First-principles data

When a (001) superlattice of rutile TiO2 and ZrO2 (3 and 1 cation planes in turn, stress-free, space group Imma, the ideal rutile cell's axes a ≤ b, single domain at 0 K and fixed strain) is calculated with PBEsol (remark: the same calculation in r2SCAN+rVV10 missed its lab check; undoped rutile TiO2 comes out much too soft), the mean static permittivity is 148, the static permittivity normal to the layers is 307, the static permittivity along a is 69.0, the static permittivity along b is 69.0 and the static permittivity along c is 307.

When the reaction SiMe3Cl → SiMe3* + Cl* (SiMe3Cl = chlorotrimethylsilane) on amorphous HfO2 with 6.7 OH per nm² (1.19 nm² cell, gas at 10 Pa) is calculated with transition-state theory on optB88-vdW//r2SCAN+rVV10 (remark: r2SCAN+rVV10 missed its lab check on sticking probabilities; a lower path may exist; one patch of a glass that a learned potential made; with estimated vibrations), the log10 of the rate constant of the reaction from the adsorbed state in s⁻¹ (250 °C) is 1.4.